First-principles data

## 4H-SiC, Ta(i) defect, 4H polytype, charge +2, spin 1/2, about Cs symmetry, nucleus: Si with 4 C at 1.84 to 2.01 Å and 1 Ta at 2.51 Å, 2.51 Å from the atom with the most spin, mean of 2 alike
r²SCAN on HSE06 geometries results
remark: the isotropic part lacks core polarization
²⁹Si Fermi contact term: 15.3 MHz
anisotropic ²⁹Si hyperfine constant b (A∥ = a + 2b): -1.51 MHz

## diamond cubic Si (#227), V(Si)-Li(i) associate, charge +1, spin 1, about C3v symmetry, nucleus: Si with 4 Si at 2.36 to 2.37 Å, 3.69 Å from the atom with the most spin, mean of 3 alike
DD-PBE0 on HSE06 geometries results
remark: the isotropic part lacks core polarization
²⁹Si Fermi contact term: -9.74 MHz
anisotropic ²⁹Si hyperfine constant b (A∥ = a + 2b): -2.42 MHz